First-principles data

With SevenNet-l3i5 (machine-learned potential), we obtain for PrSeF in P4/nmm a B_0 of 91 GPa.

With BLYP, we obtain for the calcium indium vanadium fluoride CaInVF6 in P312 a net spin moment of 0.22 μ_B/atom.

With PBEsol+D3(BJ), we obtain for SrAl2S4 in I422 (+1.6% biaxial strain in the (110) plane, other dimensions held) a total energy per atom referenced to zero strain of 4.378 meV atom⁻¹ and a ⟨σ_∥⟩ (tension positive) of 1.913 GPa.

Calculations on fluorite CdF2 in Fm-3m with GGA-PBEsol yield a B_0 of 110 GPa. Experiment gives CdF2 (Fm-3m) a bulk modulus of 105.4 GPa (adiabatic).

Calculations on the Ru-Cu-Al compound RuCuAl2 in Fm-3m with HSE12s yield a D(E) averaged from about 0.2 eV below to about 0.2 eV above E_F of 0.301 states/eV per atom and an average electron speed at the Fermi level of 9.349 10⁵ m/s.

Calculations on the titanium tin selenide TiSn2Se6 in C2/m with r2SCAN+rVV10 yield a D(E) averaged from about 0.2 eV below to about 0.2 eV above E_F of 0.113 states/eV per atom.

With SevenNet-0 (machine-learned potential), we obtain for Ga2In2As3Sb in P3m1 (2 GPa) a lowest zone-center optical phonon frequency (negative if imaginary) of 26.96 cm^-1.

Calculations on NaKTeBr4Cl2 in C2 with r²SCAN yield an average volume per atom of 34.8 A^3/atom.

Calculations on InGa3PSb3 in Pmm2 with GGA-PBEsol yield a maximum phonon frequency at Γ (simulation cell) of 323.2 cm^-1.

With optB88-vdW, we obtain for BiSbTe2Cl2 in Pm a formation energy of -0.64 eV atom⁻¹.

With r²SCAN, we obtain for MgK2H3F in Immm (ε_biax = +1% in the (001) plane) an average volume per atom of 15.7 A^3/atom.

Calculations on the Pt-Al compound PtAl in Pm-3m (cell parameters taken from PtCu) with HSE (remark: without LO-TO splitting) yield a maximum zone-center phonon frequency (no LO-TO splitting) of 263 cm^-1.